{"compound": "rutile tin(IV) oxide", "system": "uniaxial [110] strain of +0.8%", "method": "BEEF-vdW", "energy relative to the unstrained cell [meV/atom]": 0.639, "uniaxial stress, positive in tension [GPa]": 2.339}
{"compound": "PbSc2RuO6", "space_group": "R3", "system": "+2% biaxial strain in the (0001) plane", "method": "SevenNet-l3i5 (machine-learned potential)", "energy relative to the unstrained cell [meV/atom]": 6.965, "mean in-plane stress, positive in tension [GPa]": 4.301}
{"compound": "GeSi5", "space_group": "I-4m2, tetragonal", "system": "uniaxial [001] strain of -1.6%", "method": "DFT-PBEsol", "energy relative to the unstrained cell [meV/atom]": 1.883, "uniaxial stress, positive in tension [GPa]": -1.819}
{"compound": "rhombohedral elemental antimony", "space_group": "R-3m, rhombohedral", "system": "+1.5% isotropic strain within the (10-10) plane", "method": "PET-OMAD-S (machine-learned potential)", "energy relative to the unstrained cell [meV/atom]": 2.792, "mean in-plane stress, positive in tension [GPa]": 0.995}
{"compound": "CdSe", "space_group": "P42/mnm", "system": "+2.4% shear strain between [110] and [001]", "method": "SCAN", "energy relative to the unstrained cell [meV/atom]": 0.122, "shear stress [GPa]": 0.272}
{"compound": "YGaN2", "space_group": "P-4m2, tetragonal", "system": "uniaxial [100] strain of +0.5%", "method": "DFT (LDA)", "energy relative to the unstrained cell [meV/atom]": 0.117, "uniaxial stress, positive in tension [GPa]": 0.722}
{"compound": "zirconium orthogermanate", "space_group": "Cmmm, orthorhombic", "system": "uniaxial [100] strain of -1.5%", "method": "DFT-PBEsol", "energy relative to the unstrained cell [meV/atom]": 2.702, "uniaxial stress, positive in tension [GPa]": -5.078}
{"compound": "Ge3Si11", "space_group": "R3m, rhombohedral", "system": "uniaxial [1-100] strain of +0.8%", "method": "DFT-r2SCAN", "energy relative to the unstrained cell [meV/atom]": 0.687, "uniaxial stress, positive in tension [GPa]": 1.332}
{"compound": "ZrCoAs", "space_group": "F-43m", "system": "-1.2% biaxial strain in the (001) plane", "method": "PET-OMat-S (machine-learned potential)", "energy relative to the unstrained cell [meV/atom]": 4.486, "mean in-plane stress, positive in tension [GPa]": -3.694}
{"compound": "BeZn3S2Se2", "space_group": "Cmm2", "system": "+1% biaxial strain in the (001) plane, other dimensions held", "method": "DFT-PBEsol", "energy relative to the unstrained cell [meV/atom]": 1.959, "mean in-plane stress, positive in tension [GPa]": 1.591}
{"compound": "rhombohedral perovskite lanthanum aluminium oxide", "system": "+1.6% isotropic strain within the (10-10) plane", "method": "DFT-r2SCAN", "energy relative to the unstrained cell [meV/atom]": 5.638, "mean in-plane stress, positive in tension [GPa]": 5.931}
{"compound": "ordered Mg0.25Zn0.75S0.5Se0.5", "space_group": "R3m, rhombohedral", "system": "uniaxial [0001] strain of +0.5%", "method": "DFT (LDA)", "energy relative to the unstrained cell [meV/atom]": 0.175, "uniaxial stress, positive in tension [GPa]": 0.543}